DFT results

| Compound | Space group | Case | Method | Result |
|---|---|---|---|---|
| PbGe2C | R3m | +0.8% biaxial strain in the (11-20) plane | LAK | mean density of states in a window of roughly ±0.2 eV centred on E_F 0.073 states/eV per atom |
| Pd2GeSi | Pmc21 | - | PBEsol | mean density of states in a window of roughly ±0.2 eV centred on E_F 0.297 states/eV per atom |
| Mg2Sn2As3 | R3m, No. 160 | (10-10) plane strained biaxially by -3% | RPBE | mean density of states in a window of roughly ±0.2 eV centred on E_F 0.322 states/eV per atom |
| omega-phase Ti | - | +1.6% biaxial (11-20) strain at constant perpendicular cell length | PBEsol | mean density of states in a window of roughly ±0.2 eV centred on E_F 1.000 states/eV per atom; E(ε) − E(0) 7.162 meV atom⁻¹; average in-plane normal stress (+ tensile, − compressive) 4.373 GPa |